Simulation summary

## zinc blende ZnS with Ca on 16.7% of the cation sites, stress-free, one quasi-random Zn40Ca8S48 cell
HSE06 on r²SCAN+rVV10 geometries results
remark: not checked against measurements
energy relative to the wurtzite phase: 11.8 meV per formula unit